Computed values

Formula	Symmetry	Case	Theory	Result
Fe2VAl	Fm-3m	(110) surface, no spin	r2SCAN	surface energy 3.32 J m⁻²
tetragonal InTi8Sn7F48	P4/mmm	-	r2SCAN	mass per unit volume 2.99 g/cm3; ΔE vs. competing phases 60 meV atom⁻¹; E_coh 4.79 eV atom⁻¹